| Crystal | Space group | Theory | Result |
|---|---|---|---|
| FeNiBeSi (iron nickel beryllium silicide) | P4/nmm | DFT-PBE | ΔE_f -0.51 eV/atom |
| Mo3S4 (molybdenum sulfide) | Amm2 | DFT-r2SCAN | ΔE_f -0.74 eV/atom |
| Cs2Ag2ZrS4 (cesium silver zirconium sulfide) | C222 | HSEsol | net magnetic moment μ 0.00 Bohr magnetons per atom |
| FeCo9Ge20 (iron cobalt germanide) | R-3m | DFT-r2SCAN | density 7.64 g cm⁻³; formation energy with respect to competing phases 89 meV per atom; atomisation energy per atom 4.15 eV/atom; total DOS at the Fermi energy 0.40 per eV per atom |